Simulation summary

AlMe2Cl adsorbed on bare amorphous HfO2, adsorbed without dissociation, 0.84/nm² | r²SCAN+rVV10 (remark: one small patch, and a learned potential made the glass) | net charge of the adsorbed species by Bader partitioning 0.11 e | adsorption-induced change in vacuum level, ΔE_vac 0.32 eV
(CH3)3CN adsorbed on Mo(110) with an O precoverage of 9.1 nm⁻², in-plane cell area 1.75 nm² | rev-vdW-DF2 | net charge of the adsorbed species by Bader analysis -0.72 e | ΔΦ_ads -0.34 eV | highest adsorbate normal-mode frequency (harmonic approximation) 3042 cm-1
HNEtMe adsorbed on Si(100)-(2×1), with one H on each dimer atom, coverage 0.85 per nm², intact | r²SCAN+rVV10 | net charge of the adsorbed species by Bader partitioning 0.00 e | adsorption-induced change in vacuum level, ΔE_vac -0.35 eV
W(CH3)3(CH)/W(110) adsorption system | rev-vdW-DF2 | net charge of the adsorbed species by Bader analysis -1.12 e | ΔΦ upon adsorption (1 adsorbate per 1.14 nm²) -0.60 eV | highest adsorbate normal-mode frequency (harmonic approximation) 3006 cm-1
HfCp(NMe2)3 adsorbed on amorphous SiO2 with 4.1 F per nm², coverage 0.69 per nm², intact | r²SCAN+rVV10 (remark: one small patch, and a learned potential made the glass; the surface is metastable, as it has a lower form) | net charge of the adsorbed species by Bader partitioning 0.08 e | adsorption-induced change in vacuum level, ΔE_vac -0.97 eV
Ru(EtCp)(dmpd) adsorbed on Ru(0001) precovered with 10.1 H per nm², 1.59 nm² cell, dmpd: 2,4-dimethylpentadienyl | rev-vdW-DF2 (remark: the search may have missed a lower arrangement of the layer) | net charge of the adsorbed species by Bader analysis 0.20 e | ΔΦ_ads -1.33 eV | highest adsorbate normal-mode frequency (harmonic approximation) 3146 cm-1
CH3 adsorbed on CH3-covered Rh(111) (initial coverage 6.0 per nm²), in-plane cell area 1.01 nm² | rev-vdW-DF2 | net charge of the adsorbed species by Bader analysis -0.22 e | ΔΦ_ads -0.14 eV | highest adsorbate normal-mode frequency (harmonic approximation) 2818 cm-1
CH3C(N)NC adsorbed on Ir(111) | rev-vdW-DF2 | net charge of the adsorbed species by Bader analysis -0.79 e | ΔΦ upon adsorption (1 adsorbate per 1.03 nm²) -0.56 eV | highest adsorbate normal-mode frequency (harmonic approximation) 3069 cm-1
AlMeCl2 adsorbed on bare TiN(100), adsorbed without dissociation, 0.86/nm² | r²SCAN+rVV10 | net charge of the adsorbed species by Bader partitioning 0.00 e | change in work function on adsorption (ΔΦ) 0.68 eV
AlMe2Cl adsorbed on fluorinated monoclinic ZrO2(001), with 7.5 bridging F per nm², coverage 0.93 per nm², intact | r²SCAN+rVV10 | net charge of the adsorbed species by Bader partitioning 0.14 e | adsorption-induced change in vacuum level, ΔE_vac 0.40 eV
EtCOOH adsorbed on β-Si3N4(0001) with 6.0 NH2 and 6.0 NH per nm², adsorbed without dissociation, 0.67/nm² | r²SCAN+rVV10 | net charge of the adsorbed species by Bader partitioning -0.11 e | adsorption-induced change in vacuum level, ΔE_vac 0.41 eV
SiN(CH3)2/NiSi(111) with mixed Ni/Si termination | rev-vdW-DF2 | net charge of the adsorbed species by Bader analysis -0.31 e | ΔΦ upon adsorption (1 adsorbate per 1.16 nm²) -0.93 eV | highest adsorbate normal-mode frequency (harmonic approximation) 3023 cm-1